Simulation summary

## cation–anion codoped Pca2₁ ZrO2 (Sc on 6.25% of cation sites, Cl on 3.12% of anion sites), stress-free, one quasi-random Zr30Sc2O62Cl2 cell
r2SCAN+rVV10 results
effective coordination number of scandium: 5.9
mean Sc bond length: 2.140 angstrom
effective coordination number of zirconium: 6.6
mean Zr bond length: 2.151 angstrom
effective coordination number of oxygen: 3.4
mean O bond length: 2.147 angstrom